Calculated properties

cubic iridium in No. 225, interstitial helium diffusion; RPBE on rescaled r2SCAN geometries (remark: not checked against measurements); 3D migration energy barrier Em without zero-point correction 0.16 eV; ZPE-corrected 3D migration barrier (ZPE from r2SCAN) 0.14 eV